compound	symmetry	case	theory	remark	theoretical band gap [eV]	measured
InAg₃	Cm	-	PBEsol	-	0.00	-
ordered Ba₀.₅Sr₀.₅Zr₀.₅Ti₀.₅O₃	Pmm2	-1.6% [001] uniaxial strain	HSE06	-	3.79	-
Sc₂ZnO₄ spinel	-	+2% (001) biaxial strain, out-of-plane dimension fixed	PBEsol	-	2.90	-
chalcopyrite ZnSnP2	I-42d	-3% uniaxial strain along [001]	PBE0@PBE	-	2.27	unstrained ZnSnP2 (I-42d): band gap = 1.66 eV
GeSi13	Cm	-4.5% biaxial strain in the (001) plane	GFN1-xTB (tight binding)	-	0.00	-
CaLiN	Pnma	+1% biaxial strain parallel to (001)	HSE06@PBE	-	2.52	-
ordered In₁.₅Al₀.₅BAs₃	Cm	at a pressure of 2.5 GPa	AM05	-	0.00	-
Al₂GaBN₄	Pmm2	-	HSE06@PBE	-	2.93	-
Al₂Ir	Fm3̄m	-	LDA (VWN)	-	0.00	-
ordered ZnS₀.₂₅Se₀.₇₅	Cm	Cm atomic arrangement with 46% mixed pairs	HSE06@PBE	-	2.48	-
magnesium metasilicate	R32	-	GW (G₀W₀@PBE)	-	7.87	MgSiO3 (enstatite, Pbca): band gap = 8.8 eV (300 K, normal-incidence specular reflectance)
Sn2S3Se	Ima2	+2% biaxial strain in the (001) plane	HSE06@PBE	-	1.38	-
cristobalite-type AlPO4	I-4	-	HSEsol	-	7.45	AlPO4 (phase not stated): optical gap = 8.1 eV
TaPb₂LaO₆	C2/m	+2.4% (001) biaxial strain, out-of-plane dimension fixed	LAK	-	2.59	-
kesterite copper zinc silicon sulfide	-	-	PBE	-	1.60	Cu2ZnSiS4 (α, orthorhombic): band gap = 3.04 eV
InNbO2S2	P21	+1.6% biaxial strain in the (001) plane	HSE06@PBE	-	2.76	-
CrTaS4	P-6m2	at 2 GPa	rSCAN	-	0.00	-
hexagonal yttrium orthoaluminate	-	-	HSE06@PBE	-	5.25	-
HfGeSi₂O₈	I4̄m2	-	r²SCAN0	-	3.98	-
rock-salt CsCl	Fm-3m	-	revPBE	-	5.12	CsCl (Pm-3m): band gap = 8.2 eV
cubic perovskite cesium lead bromide	-	-	GW (G₀W₀@LDA)	-	2.52	-
Cu₂CsI₃	Cmcm	-	HSE06	-	3.60	-
SnGeSi2O8	Pmmm	-	HSE06@PBE	-	4.26	-
BiNbC2	R3m	on the lattice of BiVC2	PBE+D3(BJ)	doubtful: the gap is so narrow that the bands may be crossed or inverted	0.08	-